Computed values

Calculations on In3Al3AsPSb4 (Cm) with GGA-PBEsol (remark: doubtful: it includes the strain energy of another functional's geometry) yield an energy of mixing ΔE_mix (reference states: In₃Al₃As₂Sb₄ and In₃Al₃P₂Sb₄, both in space group Cm) of 0.195 meV atom⁻¹.